Calculated properties

rhombohedral Ca2Y2Zn3 [R-3m, #166]
functional: DFT-r2SCAN
average Bader charge of Ca: 1.22 e
average Bader charge of Y: 1.38 e
average Bader charge of Zn: -1.73 e

orthorhombic MnRuIr4 [Pmmm, #47]
functional: DFT-r2SCAN
average Bader charge of Mn: 0.89 e
average Bader charge of Ru: 0.29 e
average Bader charge of Ir: -0.30 e

C12H15NOS [P-1]
functional: r2SCAN+rVV10
average Bader charge of C: 0.11 e
average Bader charge of H: 0.08 e
average Bader charge of O: -1.22 e
average Bader charge of N: -1.37 e
average Bader charge of S: 0.08 e

orthorhombic BaSn2O3 [Cmcm, #63]
functional: DFT-r2SCAN
average Bader charge of Ba: 1.60 e
average Bader charge of Sn: 1.26 e
average Bader charge of O: -1.37 e

TiBi2 [Fddd]
functional: DFT-r2SCAN
average Bader charge of Ti: 1.01 e
average Bader charge of Bi: -0.51 e

monoclinic Fr8I3Br4 [C2/m, #12]
functional: r2SCAN+rVV10
average Bader charge of Fr: 0.78 e
average Bader charge of I: -0.82 e
average Bader charge of Br: -0.86 e

orthorhombic Sc2Ir5Sb [Pbam, #55]
functional: DFT-r2SCAN
average Bader charge of Sc: 1.64 e
average Bader charge of Ir: -0.75 e
average Bader charge of Sb: 0.48 e

Ca8Ga2Al [Immm]
functional: DFT-r2SCAN
average Bader charge of Ca: 1.16 e
average Bader charge of Ga: -3.09 e
average Bader charge of Al: -3.08 e

tetragonal TlBa2PuF8 [I-4m2, #119]
functional: r2SCAN+U
average Bader charge of Tl: 0.87 e
average Bader charge of Ba: 1.73 e
average Bader charge of Pu: 2.35 e
average Bader charge of F: -0.83 e

tetragonal Ca2AlSi2 [P4/mbm, #127]
functional: DFT-r2SCAN
average Bader charge of Ca: 1.31 e
average Bader charge of Al: 0.60 e
average Bader charge of Si: -1.61 e

monoclinic GaZrF5 [P21/c, #14]
functional: DFT-r2SCAN
average Bader charge of Ga: 0.90 e
average Bader charge of Zr: 2.91 e
average Bader charge of F: -0.76 e

monoclinic Er4Po3S4 [C2/m, #12]
functional: r2SCAN+rVV10
average Bader charge of Er: 1.89 e
average Bader charge of Po: -0.77 e
average Bader charge of S: -1.32 e

tetragonal YPd2P2 [I4/mmm, #139]
functional: DFT-r2SCAN
average Bader charge of Y: 1.80 e
average Bader charge of Pd: -0.32 e
average Bader charge of P: -0.58 e

monoclinic ZrFe3Zn9 [C2/m, #12]
functional: DFT-r2SCAN
average Bader charge of Zr: 1.53 e
average Bader charge of Fe: -0.06 e
average Bader charge of Zn: -0.15 e

monoclinic Li3CdGa [P21/m, #11]
functional: DFT-r2SCAN
average Bader charge of Li: 0.85 e
average Bader charge of Cd: -1.22 e
average Bader charge of Ga: -1.32 e

rhombohedral SrPd2Pt [R-3m, #166]
functional: DFT-r2SCAN
average Bader charge of Sr: 1.38 e
average Bader charge of Pd: -0.38 e
average Bader charge of Pt: -0.63 e

Ti5RhPt4 [P4/mmm]
functional: DFT-r2SCAN
average Bader charge of Ti: 1.41 e
average Bader charge of Rh: -1.40 e
average Bader charge of Pt: -1.41 e

monoclinic FrIn(SO4)2 [C2/m, #12]
functional: DFT-r2SCAN
average Bader charge of Fr: 0.95 e
average Bader charge of In: 2.17 e
average Bader charge of S: 4.10 e
average Bader charge of O: -1.41 e

monoclinic Ni7Cu3 [C2/m, #12]
functional: DFT-r2SCAN
average Bader charge of Ni: -0.02 e
average Bader charge of Cu: 0.04 e

rhombohedral Cs2Hg3CdF12 [R-3m, #166]
functional: DFT-r2SCAN
average Bader charge of Cs: 0.95 e
average Bader charge of Hg: 1.51 e
average Bader charge of Cd: 1.55 e
average Bader charge of F: -0.67 e

half-Heusler MnNiAs
functional: DFT-r2SCAN
average Bader charge of Mn: 0.88 e
average Bader charge of Ni: -0.34 e
average Bader charge of As: -0.54 e

orthorhombic Ca2Zn3Al5 [Ibam, #72]
functional: DFT-r2SCAN
average Bader charge of Ca: 1.37 e
average Bader charge of Zn: -1.45 e
average Bader charge of Al: 0.32 e

monoclinic Ca8Rh2In [C2, #5]
functional: DFT-r2SCAN
average Bader charge of Ca: 1.09 e
average Bader charge of Rh: -3.09 e
average Bader charge of In: -2.53 e

Ag8InAl2 [P-1]
functional: DFT-r2SCAN
average Bader charge of Ag: -0.38 e
average Bader charge of In: 0.46 e
average Bader charge of Al: 1.31 e